First-principles data

wurtzite AlN co-doped with Ca (12.5% of cation sites) and Ge (12.5% of cation sites), σ = 0, single SQS configuration, Al₃₆Ca₆Ge₆N₄₈ | r2SCAN+rVV10 (remark: not checked against measurements) | unit-cell edge length a: 3.189 Å | lattice constant c: 5.091 Å
Lu-substituted wurtzite GaN (16.7% cation-site substitution), (0001) film, biaxial strain ε = 0%, one quasi-random cation arrangement in a Ga₄₀Lu₈N₄₈ cell | r2SCAN (remark: not checked against measurements) | unit-cell edge length a: 3.272 Å | lattice constant c: 5.242 Å
delafossite platinum cobaltate | RPBE | lattice parameter a (hexagonal setting): 2.881 Å | c-axis length of the hexagonal unit cell: 18.009 Å
Gd-substituted wurtzite Al₀.₆₇Sc₀.₃₃N (2.08% cation-site substitution), σ = 0, single SQS configuration, Al₃₁Sc₁₆GdN₄₈ | r2SCAN (remark: not checked against measurements) | unit-cell edge length a: 3.280 Å | lattice constant c: 5.024 Å
wurtzite-type Al₀.₆₇Sc₀.₃₃N containing 2.08 at.% substitutional arsenic on an anion basis, σ = 0, single SQS configuration, Al₃₂Sc₁₆N₄₇As | r2SCAN (remark: not checked against measurements) | unit-cell edge length a: 3.284 Å | lattice constant c: 5.026 Å
polar o-ZrO₂ co-doped with cation-site Y (6.25%) and anion-site F (3.12%), σ = 0, single SQS configuration, Zr₃₀Y₂O₆₂F₂ | r2SCAN (remark: not checked against measurements) | unit-cell edge length a: 5.303 Å | lattice constant b: 5.089 Å | lattice constant c: 5.123 Å
zinc blende AlN with Mg on 8.33% of the cation sites and Ti on 8.33% of the cation sites, stress-free, one quasi-random Al40Mg4Ti4N48 cell | PBEsol (remark: not checked against measurements) | unit-cell edge length a: 4.419 Å
cubic Sc₃SnB (Pm-3m) | r2SCAN | lattice parameter along the a axis: 4.647 Å [measured: a = 4.571 Å (antiperovskite)]
AlN constrained to the flat-layered hexagonal structure with Sc (50% of total cations) progressively filling consecutive cation layers stacked along [0001], no external stress, supercell composition Al₂₄Sc₂₄N₄₈ | LDA | unit-cell edge length a: 3.523 Å | lattice constant c: 4.194 Å
wurtzite Al₀.₆₇Sc₀.₃₃N co-doped with Ca (8.33% of cation sites) and Si (8.33% of cation sites), σ = 0, single SQS configuration, Al₂₄Sc₁₆Si₄Ca₄N₄₈ | HSE06 (remark: not checked against measurements) | unit-cell edge length a: 3.306 Å | lattice constant c: 5.045 Å
zinc-blende-structured Ga₀.₇₅Sc₀.₂₅N with 2.08 compensating cation vacancies per 100 cation sites and 2.08 compensating N vacancies per 100 N sites, σ = 0, single SQS configuration, Ga₃₅Sc₁₂N₄₇ | r2SCAN+rVV10 | unit-cell edge length a: 4.599 Å
ZrO₂, polar orthorhombic phase (Pca21), (001) epitaxial film, in-plane biaxial strain -3% | r2SCAN (remark: not checked against measurements) | unit-cell edge length a: 5.127 Å | lattice constant b: 4.920 Å | lattice constant c: 5.202 Å